the surface reaction CH₂C(O)CHCCHC* + O* ⟶ CHC(O)CHCCHC* + OH* on the Ru(0001) slab was studied in r²SCAN+rVV10//rev-vdW-DF2 (remark: not checked against measurements), where its reaction energy with each species adsorbed separately equals 1.00 eV.